DFT results

Q: What does r2SCAN give for Pb3Li8(110) surface in C2/m (8.1-Å-thick slab)?
A: The density of electronic states g(E) within roughly 0.2 eV on either side of the Fermi level is 0.416 states/eV per atom.

Task: estimate the PBEsol result for a Pb atom occupying a Cr lattice site in Al3CrZn2O8 in R-3m (site fraction 1/4).
Answer: calculated HOMO-LUMO gap 0.023 eV